Computed values

## MFM capacitor at V = 0 (film: Pca21 Hf0.5Zr0.5O2 (001), both electrodes: Ir (111)), ferroelectric: ordered alloy, 8 cation layers, single domain, electrodes: FCC Ir strained to the ferroelectric, interfaces: abrupt, polarization reference: cubic fluorite
TASK on r2SCAN+rVV10 geometries results
remark: the same calculation in r2SCAN+rVV10 missed its lab check; the electrode is strained by up to 6.7%; includes any change in the interface's bonding
electron barrier with polarization pointing away from the electrode minus that with it pointing toward the electrode: -0.49 eV

## a shorted capacitor of polar (Pca21) Hf0.5Zr0.5O2 (001) between Ti-ended TiN(111) electrodes, 8 cation planes thick, ordered alloy, rock-salt TiN strained to fit the film, abrupt single-domain model, polarization counted from cubic fluorite, with 1/2 O added and 1/2 H added for each outermost cation at its top interface, at the top electrode
PBEsol on r2SCAN+rVV10 geometries results
remark: the same calculation in r2SCAN+rVV10 missed its lab check; includes any change in the interface's bonding
electron barrier with polarization pointing away from the electrode minus that with it pointing toward the electrode: -0.25 eV

## Mo(110)/w-Al0.67Sc0.33N(0001)/Mo(110) capacitor in short circuit, 8 cation planes thick, ordered alloy with zigzag chains of the rarer cation, bcc Mo strained to fit the film, abrupt single-domain model, with Nb in place of the metal of the electrode's first plane at its top interface, at the bottom electrode
TASK on r2SCAN+rVV10 geometries results
remark: the same calculation in r2SCAN+rVV10 missed its lab check; includes any change in the interface's bonding
electron barrier with polarization pointing away from the electrode minus that with it pointing toward the electrode: -0.43 eV

## a shorted capacitor of polar (Pca21) Hf0.5Zr0.5O2 (001) between Mo(001) electrodes, 8 cation planes thick, ordered alloy, bcc Mo strained to fit the film, abrupt single-domain model, polarization counted from cubic fluorite
PBEsol on r2SCAN+rVV10 geometries results
remark: the same calculation in r2SCAN+rVV10 missed its lab check; the electrode is strained by up to 5.6%; includes any change in the interface's bonding
electron barrier with polarization pointing away from the electrode minus that with it pointing toward the electrode: -0.41 eV